Computed values

compound; functional; shortest adsorbate-surface Ir-Ir bond length [Å]; minimum bond length from adsorbed-species carbon to surface iridium [Å]; longest intra-adsorbate Ir-C bond length [Å]; Ir-H bond length of the adsorbed species [Å]; C-H bond length of the adsorbed species [Å]; maximum C-C bond length within the adsorbate [Å]
Ir(CH2CHCH2)(CO) adsorbed on Ir(100); rev-vdW-DF2; 2.62; 2.13; 2.46; 1.92; 1.18; 1.50